- Ti2NbTc3 (Cmmm): r2SCAN meta-GGA compression modulus 227 GPa
- FeCoSb (F-43m), compare: mixture: RPBE against the same mixture relaxed again RPBE formation energy with respect to the mixture of competing phases 105 meV per atom
- Ca4MgTe2Se3 (Imm2): r2SCAN meta-GGA average volume per atom 27.4 Å3/atom
- Cu2GaO4 (I41/amd), (001) surface: r2SCAN meta-GGA specific surface energy 0.88 J/m^2
- NbPdTe<sub>5</sub> (Cmcm, no. 63): r2SCAN+rVV10 crystallographic density D<sub>x</sub> 7.09 g/cm3, signed distance to the hull of all other phases (positive above) -11 meV per atom, crystal binding energy relative to isolated atoms 3.81 eV/atom, DOS at E<sub>F</sub> 0.25 per eV per atom
- AlGaS<sub>2</sub>Se (P-3m1, no. 164): r2SCAN+rVV10 net spin moment 0.00 μB per atom
- I<sub>18</sub>MgPb<sub>8</sub>Tb<sub>18</sub> (P-3m1, no. 164): r2SCAN+rVV10 average volume per atom 35.2 Å3/atom
- AsIn<sub>2</sub>O<sub>8</sub>V (Pmmn, no. 59), Va<sub>O</sub>[0], O-rich chemical potentials: r2SCAN meta-GGA energy of formation 2.26 eV
- Ag<sub>3</sub>KMg<sub>4</sub>O<sub>16</sub>P<sub>4</sub> (P6<sub>3</sub>, no. 173): r2SCAN meta-GGA heat of formation -2.12 eV/atom
- K8Sr8PbSn7HBr2Cl36F (P1): r2SCAN meta-GGA shear modulus μ 12 GPa, Young modulus 30 GPa
- Al<sub>4</sub>C<sub>4</sub>Th (P4/n, no. 85), elements: metals: r2SCAN meta-GGA minimum swap energy ΔE<sub>swap</sub> over pairs of unlike atoms 5.23 eV
- Ga<sub>4</sub>Mn(321) slab (Im-3m, no. 229): r2SCAN meta-GGA specific surface energy 1.15 J/m^2
- Cu<sub>9</sub>O<sub>2</sub> (C2/m, no. 12): SCAN heat of formation -0.17 eV/atom
- GaW (P4/nmm, no. 129): r2SCAN meta-GGA average volume per atom 15.5 Å3/atom
- As<sub>3</sub>CsZr<sub>2</sub> (R-3m, no. 166): r2SCAN meta-GGA heat of formation -0.90 eV/atom
- Ba<sub>3</sub>O<sub>9</sub>Sc<sub>4</sub> (R-3, no. 148): r2SCAN+rVV10 crystallographic density D<sub>x</sub> 5.36 g/cm3, signed distance to the hull of all other phases (positive above) -20 meV per atom, crystal binding energy relative to isolated atoms 6.67 eV/atom
- IMn<sub>2</sub>Pd<sub>9</sub> (P-4m2, no. 115): r2SCAN meta-GGA (remark: the magnetic order is undecided) net spin moment 0.00 μB per atom
- WTeO6 (Pn-3): r2SCAN+U+rVV10 computed electronic band gap 2.56 eV
- orthorhombic yttrium molybdate (Pbcn, no. 60): r2SCAN meta-GGA crystallographic density D<sub>x</sub> 3.08 g/cm3, signed distance to the hull of all other phases (positive above) 8 meV per atom, crystal binding energy relative to isolated atoms 6.20 eV/atom [expt.: Y2Mo3O12 (tetragonal, P-421m): density 4.79 g/cm³]
- Ba5Mg19Ge12 (P-62m): r2SCAN meta-GGA shear modulus μ 34 GPa, Young modulus 84 GPa
- Ag<sub>6</sub>AuBi<sub>5</sub>Cl<sub>36</sub>Cs<sub>12</sub> (C2/m, no. 12): r2SCAN, at 300 K conduction-band density of states effective mass 5.98 m0, hole density-of-states effective mass 0.78 m0
- GeSi (R-3m): r2SCAN meta-GGA computed electronic band gap 0.53 eV [expt.: Si0.5Ge0.5 (alloy, amorphous): optical gap 1.43 eV (film, hydrogenated a-Si,Ge:H, about 50 at.% Ge, magnetron sputtered, Tauc plot)]
- Na2ZrSe2 (P-3m1): r2SCAN+rVV10 E<sub>exf</sub> 44.7 meV/Å², exfoliation energy without dispersion correction 38.6 meV/Å²
- spinel MgRh2O4 (Fd-3m), no spin: r2SCAN meta-GGA compression modulus 188 GPa